We ran MS-PBEl on Pt4AgCu5 [Pmmm] and found that its computed energy band gap is 0.00 eV.
We ran DFT-LDA on ordered BeCd2Se0.5Te2.5 [P3m1, No. 156] and found that its computed energy band gap is 0.44 eV.
We ran DFT (PBEsol) on FePd2Cu [Fmmm] and found that its computed energy band gap is 0.00 eV.
We ran HISS+SOC on Cs5F4Cl [C2/m] and found that its computed energy band gap is 7.18 eV.